Simulation summary

mBEEF run on Nb3Ga4 (Immm) finished: electronic density of states near the Fermi level (within about 0.2 eV) = 0.417 states/eV per atom
WC run on tetragonal CaCrRh₂ (P4/mmm), pressure: 3 GPa finished: electronic density of states near the Fermi level (within about 0.2 eV) = 0.775 states/eV per atom, Fermi-surface average of v_F = 3.224 10⁵ m/s, spin polarization around the Fermi energy = 34.50 %, highest spin moment of any atom = 1.768 μ_B
TM run on tetragonal MgScZn (P4/nmm) finished: electronic density of states near the Fermi level (within about 0.2 eV) = 0.735 states/eV per atom
r²SCAN run on tetragonal MgPd₅Al₂ (I4/mmm) (remark: doubtful: the average over energy may be far from the value at the Fermi level itself, and can even change the other way) finished: electronic density of states near the Fermi level (within about 0.2 eV) = 0.327 states/eV per atom